Calculated properties

[DFT-LDA] Na3Ba3As2Bi, (10-10) film, about 7 Å thick (on the ordered crystal's own axes): electron affinity = 2.35 eV
[rVV10] SnGe4Te5 (space group Cm), (010) surface, 8.4 Å film: electron affinity = 4.16 eV
[HSE] Sb₂OS₂ (space group #36), (110) face, slab thickness = 7.4 Å: electron affinity = 3.42 eV
[MS0] TlCO2H, (001) film, about 9 Å thick, with S for the outermost O: electron affinity = 3.55 eV
[r²SCAN] Ba₂PI (space group #166), (112̄0) face, slab thickness = 4.7 Å: electron affinity = 1.35 eV
[HSE] CdInAsS (space group #160), (112̄0) face, slab thickness = 10.6 Å: electron affinity = 3.99 eV
[revTPSS] RbAuSeS₂ (space group #15), (100) face, slab thickness = 12.1 Å (remark: doubtful: the cells may differ in a second way, such as a distortion that only some of them made, so their differences needn't come from the stated change): electron affinity = 3.15 eV
[GGA-PBEsol] In2S2Se, sheet: electron affinity = 5.87 eV